First-principles data

[r²SCAN+D3(BJ)] TiPt2Se3S3, sheet (remark: doubtful): E_vac − E_CBM = 5.5 eV
[TPSS] zirconium nitride bromide, free-standing 2D crystal, +2% biaxial strain in its plane: E_vac − E_CBM = 4.7 eV
[HSE06@PBE] SnCdSe₂, free-standing 2D crystal, +0.75% uniaxial strain along a shortest lattice vector (remark: doubtful): E_vac − E_CBM = 3.9 eV
[GGA-PBE] ordered Sn₀.₅Ge₀.₅S₂, free-standing 2D crystal, -2% uniaxial strain in its plane, at right angles to a shortest lattice vector: E_vac − E_CBM = 5.6 eV
[PBE+D2] InS, sheet, +0.8% uniaxial strain in its plane, at right angles to a shortest lattice vector: E_vac − E_CBM = 4.7 eV
[GGA-PBE] arsenic(III) selenide, free-standing 2D crystal, +2.4% uniaxial strain in its plane, at right angles to a shortest lattice vector: E_vac − E_CBM = 4.5 eV
[r²SCAN] antimony tritelluride, free-standing 2D crystal: E_vac − E_CBM = 4.3 eV
[HSE] ordered Mg₀.₅Cd₀.₅Cl₂, free-standing 2D crystal, +1% uniaxial strain in its plane, at right angles to a shortest lattice vector: E_vac − E_CBM = 3.0 eV